Simulation summary

According to GGA-PBE, Ni2Cu5 (space group C2/m) (-3% biaxial strain in the (001) plane, other dimensions held) has a mean distance to the closest neighbouring atom of 2.465 Å, a minimum distance from Ni to its nearest neighbors of 2.459 Å and a maximum first-shell Ni–neighbour separation r_max of 2.547 Å. At the GGA-PBEsol level, Ca2Sc2CAs2 (space group P-6m2) (+3.6% uniaxial strain along [0001]) shows a lowest optical phonon frequency at Γ (imaginary shown as negative) of 74.87 1/cm.